Compound  System  Theory  Remark  Result
otherwise H-covered Si(110)  reaction Si2H6(g) → SiH3* + SiH3* (dissociative adsorption) at two bonded surface atoms (bare Ge and bare Ge), 1.25 nm² cell  r2SCAN+rVV10  -  ZPE contribution to the surface reaction barrier Ea, referenced to the adsorbed reactant -0.04 eV; zero-point vibrational energy (ZPVE) correction to the TS energy, relative to the separated reactants -0.02 eV; zero-point energy correction to the adsorption energy before reaction 0.02 eV; zero-point vibrational energy (ZPVE) correction to the reaction energy of the product relative to the separated reactants 0.07 eV
amorphous InGaZnO4 quenched at 270 K/ps  Ga atom (neighbours O at 1.81, 1.90, 1.93, 1.97 and 2.12 Å; nearest metal Ga at 2.86 Å), defect-free, melt-quenched sample 5  HSE06 ΔSCF on r2SCAN geometries  not checked against measurements; a learned potential made the glass  Ga 2p core-level binding energy shift relative to the Ga average in the defect-free film -0.38 eV